Mn$_3$Sn (#194) by HSE06 => lattice constant a 5.976 Å, lattice constant c 4.778 Å; vs experimental value: a = 5.665, c = 4.533 Å (Ni3Sn (D0_19) type, Mn-saturated at 490-640 C, X-ray diffraction)